| Formula | Space group | Case | Theory | Remark | Result |
|---|---|---|---|---|---|
| amorphous Si3N4 with 4.3 NH2 and 4.3 NH per nm² | - | reaction N-H* + HfCl4 → N-HfCl3* + HCl at a full inhibitor layer of benzenethiol (bound by PhSH + NH2* → C6H5S* + NH3; 3.4 per nm²), 1.16 nm² cell, gas at 10 Pa | transition-state theory on rev-vdW-DF2//r²SCAN+rVV10 | not checked against measurements; its edge-sharing tetrahedra may be unusually reactive; one patch of a glass that a learned potential made; the slab has a lower form; with estimated vibrations | Arrhenius activation energy of the surface reaction starting from the adsorbed state at 250 °C 1.65 eV; log10 of the first-order rate constant for reaction of the adsorbed species, in s⁻¹, at 250 °C -5.1; decadic logarithm of the reverse reaction rate constant, k in s⁻¹, at 250 °C 12.3; log10 of the reactive sticking coefficient at 250 °C -18.8 |
| first transition state for Si-N bond breaking in silicon nitride wet etching (cluster model Si(NH₂)₃-N(SiH₃)₂, aqueous, H2O attack assisted by HF) | - | 3 further explicit waters, etchant at 1 mol/L, associative path; at this point: Si-O forms | B3LYP-D4/C-PCM | - | Si(central)–N(leaving) bond length 1.724 Å; imaginary frequency (absolute value) 58 cm⁻¹; incipient Si–O bond length 2.631 Å; angle θ between the incipient bond and the bond to the leaving group (LG) 83 ° |
| single Rh adatom on Ru(0001), with a quarter layer of O in hcp hollows (2×2) | - | unreacted with the surface | r²SCAN+rVV10 | this method missed its lab check; the program warned about an electronic state; the slab's magnetism may be an artefact | adatom adsorption energy vs. free atom, sign chosen so that positive means bound 4.06 eV |
| polar orthorhombic (Pca21) ZrO2 with Y on 6.25% of the cation sites and compensating vacancies on 1.56% of the O sites | - | (001) film at +1% biaxial strain, one quasi-random Zr30Y2O63 cell, lowest unconstrained path found for polarization reversal in 32 formula units | HSE06 on r²SCAN+rVV10 geometries | - | theoretical electronic band gap (at the transition state) 5.15 eV |
| gas-phase dissociative electron attachment e⁻ + GeMe3(OSiH3) → GeMe2(OSiH3)⁻ + CH3 | - | - | r²SCAN-D4//ωB97X-D3(BJ) | not checked against measurements | minimum energy thermochemically required for the reaction at 0 K 1.41 eV |
| amorphous InGaZnO_x (In/Ga/Zn molar ratio 10/1/1) | - | In atom (with a share of the trapped electrons; neighbours O at 2.13, 2.14 and 2.19 Å; nearest metal In at 3.00 Å; 2.39 Å from the defect) at interstitial H (charge -1; as a hydroxyl; nearest metals In at 2.4 Å, In at 2.5 Å, In at 2.6 Å, In at 2.7 Å and In at 2.9 Å) | LAK on r²SCAN geometries | such values missed their lab check, which had only other elements; a learned potential made the glass; the structure isn't a minimum in HSE06; it may ionize in a larger cell; metals trap two of the electrons, and in HSE06 such forms are almost never as stable as charge +1; includes a lasting rearrangement of the glass; the sign means little, as η is near 1 | C_Q(¹¹⁵In) 283 MHz; EFG asymmetry parameter η 0.99 |
| CH2CHCHC adsorbed on Si-terminated Mo3Si(110) | - | - | rev-vdW-DF2 | this method missed its lab check | formation energy referenced to gas-phase CH₄ and H₂ 4.05 eV |
| gas-phase ion-pair formation e⁻ + Ru(EtCp)Et → RuEt⁺ (rearranged) + EtCp⁻ + e⁻ | - | - | ωB97M-V//ωB97X-D3(BJ) | not checked against measurements | minimum energy thermochemically required for the reaction at 0 K 9.12 eV |
| CH₃NH₂ adsorbate on Mo(111) | - | - | rev-vdW-DF2 | this method missed its lab check on binding energies | Gibbs free energy change on adsorption (harmonic) at 200 °C and 10 Pa -0.07 eV; Gibbs free energy change on adsorption (harmonic) at 300 °C and 10 Pa 0.16 eV; Gibbs free energy change on adsorption (harmonic) at 400 °C and 10 Pa 0.39 eV |
| polar orthorhombic (Pca21) ZrO2 with In on 12.5% of the cation sites and Ta on 12.5% of the cation sites | - | stress-free, one quasi-random Zr24In4Ta4O64 cell | DFT (PBEsol) | not checked against measurements | unit-cell parameter a 5.259 Å; lattice constant b 5.035 Å; lattice constant c 5.070 Å |
| Ir(111), with a quarter layer of O in fcc hollows (2×2) | - | F atom (bonded to Ir of the surface) of reacted CF (split into CO (with O from the slab, on Ir) and F (on Ir)), coverage 0.98 per nm² | PBEsol ΔSCF on r²SCAN+rVV10 geometries | its lab check passed, but had no case like this; other products may be lower | BE(F 1s) relative to the Fermi edge with single-line experimental calibration 681.97 eV |
| Pd2Al3 | P-3m1 | off-center Cl on Al's site, the 1a Al site | LAK + defect scattering theory | not checked against measurements | Δρ_0,avg/c in the dilute limit 25.2 μΩ cm per at.% |
| reaction WO₂Cl₂(g) + 12 SiHCl₃(g) → WSi₂(s) + 8 SiCl₄(g) + 2 SiCl₃OH(g) + 5 H₂(g) | - | - | r²SCAN+rVV10//rev-vdW-DF2 | this method missed its lab check, putting depositions too far uphill | reaction energy (electronic) -3.91 eV; reaction free energy ΔG(T = 200 °C, p_i = 1 bar for each gas) -4.02 eV; reaction free energy ΔG(T = 300 °C, p_i = 1 bar for each gas) -4.04 eV; reaction free energy ΔG(T = 400 °C, p_i = 1 bar for each gas) -4.07 eV |
| M-phase (P21/c) ZrO₂ (010) film with 6 layers of metal ions and vacuum on both sides | - | O → 2 F substitution, 2 per 27 Å² on each side | r²SCAN+rVV10 | not checked against measurements; the k-mesh can miss a band edge | average bulk-based EA of the two surfaces 4.90 eV |
| reaction Al(Me-amd)Cl* → Al(Me-amd)* + Cl* on Al-terminated RuAl(100) | - | Me-amd: N,N'-dimethylacetamidinate | harmonic transition-state theory on r²SCAN+rVV10//rev-vdW-DF2 | the same calculation in rev-vdW-DF2 missed its lab check on barriers | log10(k_f/s⁻¹) at 200 °C 9.1; log10(k_f/s⁻¹) at 300 °C 9.9; log10(k_f/s⁻¹) at 400 °C 10.4; log10 of the reverse reaction rate per site in s⁻¹ at unit coverages and 300 °C 12.7 |
| cubic Ag₂GeLi | #225 | relaxed using the r2SCAN functional | LAK + Boltzmann transport with a constant mean free path | not checked against measurements | transverse ordinary magnetoresistance Δρ/ρ_0 (three-axis mean, B × mean free path = 100 T·nm) 0.54 %; transverse ordinary magnetoresistance Δρ/ρ_0 (three-axis mean, B × mean free path = 1000 T·nm) 21 %; relative resistivity change from orbital motion in a longitudinal magnetic field, averaged over three axes at Bℓ = 100 T nm 0.56 %; relative resistivity change from orbital motion in a longitudinal magnetic field, averaged over three axes at Bℓ = 1000 T nm 17 % |